{"formula": "Cd₂Mg₃O₆Zn", "sg": "Cm", "xc": "DFT (PBEsol)", "ΔH_mix relative to CdZn₂O₃ (P21) and CdMg₂O₃ (P21) [meV atom⁻¹]": -3.491}